First-principles data

crystal; system; theory; remark; result
wurtzite ZnO with Mn on 4.17% of the cation sites; stress-free, one quasi-random Zn46Mn2O48 cell, uniform polarization reversal through the layered hexagonal structure; DFT-LDA; "not checked against measurements; a structure has almost no gap, so the k-mesh may be too coarse"; "energy barrier to polarisation reversal, ΔE_b 118.3 meV per formula unit; relative energy of the reversed state (initial state = 0, dopants not redistributed) 0.0 meV per formula unit"
polar orthorhombic ZrO2 (space group Pca2_1) with 6.25% of the cations replaced by Ba and 6.25% by W; fully relaxed, one Zr28Ba2W2O64 SQS, uniform shift-across (SA) switching path through Pbcm, O passing through the cation planes; r²SCAN+rVV10; not checked against measurements; "energy barrier to polarisation reversal, ΔE_b 101.7 meV per formula unit; relative energy of the reversed state (initial state = 0, dopants not redistributed) -2.3 meV per formula unit; spontaneous polarisation along c, taken as half the switched charge 76.6 μC/cm²"
Sn-substituted Pca2₁ Hf0.5Zr0.5O2, 6.25% of cation sites; (001) film, ε_xx = ε_yy = +2%, single SQS cell (Hf15Zr15Sn2O64), lowest unconstrained switching pathway found, 32 f.u. switched; DFT (PBEsol); "not checked against measurements; the path passes a structure below both polar states; its saddle is one of uniform reversal"; energy barrier to polarisation reversal, ΔE_b 9.5 meV per formula unit
(Ca, Ti)-codoped w-Al0.67Sc0.33N with Ca on 2.08% and Ti on 2.08% of cation sites; zero external stress, single Al30Sc16TiCaN48 SQS cell, lowest-lying free (unconstrained) switching path found, 48-f.u. cell; r²SCAN+rVV10; not checked against measurements; energy barrier to polarisation reversal, ΔE_b 65.8 meV per formula unit
wurtzite AlN with Zn on 25% of the cation sites and Ge on 25% of the cation sites; stress-free, one quasi-random Al24Zn12Ge12N48 cell, uniform polarization reversal through the layered hexagonal structure; DFT-LDA; not checked against measurements; "energy barrier to polarisation reversal, ΔE_b 350.3 meV per formula unit; relative energy of the reversed state (initial state = 0, dopants not redistributed) 6.8 meV per formula unit; spontaneous polarisation along c, taken as half the switched charge 138.2 μC/cm²"
polar orthorhombic (Pca21) HfO2 with Y on 6.25% of the cation sites and compensating vacancies on 1.56% of the O sites; (001) film, ε_xx = ε_yy = -1%, single SQS cell (Hf30Y2O63), lowest unconstrained switching pathway found, 32 f.u. switched; DFT (PBEsol); "not checked against measurements; the path passes a structure below both polar states"; energy barrier to polarisation reversal, ΔE_b 30.2 meV per formula unit
wurtzite-type AlN containing 4.17 at.% substitutional phosphorus on an anion basis; mechanically free, Al48P2N46 cell, homogeneous polarity inversion along the layered hexagonal pathway; DFT-LDA; not checked against measurements; "energy barrier to polarisation reversal, ΔE_b 255.2 meV per formula unit; relative energy of the reversed state (initial state = 0, dopants not redistributed) 0.0 meV per formula unit; spontaneous polarisation along c, taken as half the switched charge 131.7 μC/cm²"
(Mg, Hf)-codoped w-GaN with Mg on 8.33% and Hf on 8.33% of cation sites; (0001) film, ε_xx = ε_yy = -2%, single SQS cell (Ga40Mg4Hf4N48), lowest unconstrained switching pathway found, 48 f.u. switched; r²SCAN+rVV10; not checked against measurements; energy barrier to polarisation reversal, ΔE_b 113.7 meV per formula unit
polar orthorhombic (Pca21) HfO2 with Be on 3.12% of the cation sites and compensating vacancies on 1.56% of the O sites; (111) film, +2% biaxial strain, Hf31BeO63 SQS cell, homogeneous polarization switching with polar and spacer layers interchanged; r²SCAN+rVV10; "not checked against measurements; another path to the same state is lower"; energy barrier to polarisation reversal, ΔE_b 75.6 meV per formula unit
(Mg, Hf)-codoped w-Al0.75Sc0.25N with Mg on 8.33% and Hf on 8.33% of cation sites; zero external stress, single Al28Sc12Hf4Mg4N48 SQS cell, lowest-lying free (unconstrained) switching path found, 48-f.u. cell; r2SCAN meta-GGA; not checked against measurements; energy barrier to polarisation reversal, ΔE_b 54.4 meV per formula unit
polar orthorhombic (Pca21) ZrO2 with Lu on 6.25% of the cation sites and compensating vacancies on 1.56% of the O sites; biaxially strained (-2%) (001) film, single Zr30Lu2O63 SQS, coherent polarization reversal through the tetragonal structure; HSE06 on r²SCAN+rVV10 geometries; not checked against measurements; energy barrier to polarisation reversal, ΔE_b 29.8 meV per formula unit
polar o-phase Hf0.5Zr0.5O2 (Pca21, No. 29) with S at an anion-site fraction of 1.56%; stress-free boundary conditions, one quasirandom Hf16Zr16O63S simulation cell, whole-cell polarization switching that swaps polar and spacer layers; HSE06 on r²SCAN+rVV10 geometries; "not checked against measurements; may be too low, as this method's own top may lie elsewhere; another path to the same state is lower"; energy barrier to polarisation reversal, ΔE_b 44.2 meV per formula unit